Simulation summary

We ran harmonic transition-state theory on RPBE//rev-vdW-DF2 on dissociation of surface-bound cyclo[CH(SiI3)CHCHCHCH] into cyclo[CH(SiI2)CHCHCHCH]* and I* on Mo3Si(110) terminated by Si and found that its lg(k_fwd/s⁻¹) at 200 °C is 7.4, its lg(k_fwd/s⁻¹) at 300 °C is 8.3, its lg(k_fwd/s⁻¹) at 400 °C is 9.0, its log10(k_rev/s⁻¹) at 300 °C, per site at unit coverages is 4.4 and its common logarithm of the reaction probability per molecule striking the surface from the gas at 300 °C is -5.6.

When the reaction Ru(PhEt)(Et-chd) → Ru(PhEt)* + Et-chd* (Ru(PhEt)(Et-chd) = (1-ethyl-1,4-cyclohexadiene)(ethylbenzene)ruthenium) at a full inhibitor layer of ethanol (bound by EtOH → C2H5O* + ½ H2; 6.7 per nm²) on bare TiN(100) (1.78 nm² cell, gas at 10 Pa) is calculated with transition-state theory on optB88-vdW//r2SCAN+rVV10 (remark: not checked against measurements; a surface atom is drawn up, over an unknown barrier; from a constrained structure, not a true saddle; its electronic state is in doubt; with estimated vibrations), the lg(k/s⁻¹) for the reaction starting from the adsorbed state, 250 °C is -51.1.